{"compound": "monoclinic HfO2", "space_group": "P21/c", "system": "interstitial H, net spin 1 μB at charge 0 and 0 μB at charge -1", "method": "HISS", "remark": "one charge is never the lowest (negative U)", "mass-weighted displacement ΔQ between the charge states (0/-1) [amu^½ Å]": 3.64, "largest displacement of an atom between the charge states (0/-1) [Å]": 0.62}